Computed values

Task: estimate the the study of a defect (r2SCAN, against HSE06's band edges) result for the point defect Fe_Ge in chalcopyrite-type ZGP.
Answer: defect formation energy E_f (EF at midgap, most favorable chemical potentials) 1.24 eV

Task: estimate the the study of a defect (r2SCAN+rVV10, against HSE06's band edges) result for Li on Zn's site in MgZnSn2As4 (I-4).
Answer: defect formation energy E_f (EF at midgap, most favorable chemical potentials) 0.44 eV and defect formation energy E_f (most stable site, EF at mid-gap, growth conditions favoring the defect) 0.44 eV

Task: estimate the the study of a defect (r2SCAN, against HSE06's band edges) result for the point defect Pᵢ in m-hafnia.
Answer: defect formation energy E_f (EF at midgap, most favorable chemical potentials) 3.93 eV and energy to form the interstitial from its elemental reservoir at a mid-gap Fermi level 3.93 eV

Task: estimate the the study of a defect (r2SCAN, against HSE06's band edges) result for the point defect Pt_Ge in BeZnGe₂N₄ (I4̄, tetragonal).
Answer: defect formation energy E_f (EF at midgap, most favorable chemical potentials) 7.09 eV and defect formation energy E_f (most stable site, EF at mid-gap, growth conditions favoring the defect) 7.04 eV